Within ωB97X-D3(BJ), the gas-phase addition WO2Cl2 + SiH3N(CH3)2 → WO(N(CH3)2)(SiH3O)Cl2 is found to have a Hirshfeld charge of W in the first reactant of 0.78 e, an internuclear distance of the reacting Si–N bond in the second reactant of 1.72 Å, a Mayer bond order (MBO) of the reactive Si–N bond in the second reactant of 1.11 and a q_Hirshfeld(Si) in reactant 2 of 0.34 e.